Simulation summary

DFT-r2SCAN predicts that Sn3Cd3La2O12 (P1, no. 1) has a volume of 13.2 Å³ per atom.